1. TiSnS2Se2 [P3m1, no. 156]: rVV10 frequency of the lowest Γ-point optical mode (negative values denote imaginary frequencies) 14.53 cm^-1